Tl2PdBr4 (P4/mmm), (100) surface
functional: r2SCAN+rVV10
CO adsorption energy with the functional used in this calculation: -0.178 eV
bond length of adsorbed CO: 1.126 angstrom

Na5Hf2F13 (C2/m), (20-1) surface
functional: r2SCAN meta-GGA
CO adsorption energy with the functional used in this calculation: -0.207 eV
bond length of adsorbed CO: 1.123 angstrom

monoclinic RbCdBr3 (rubidium cadmium bromide) (C2/c), (10-1) facet
functional: r2SCAN+rVV10
CO adsorption energy with the functional used in this calculation: -0.228 eV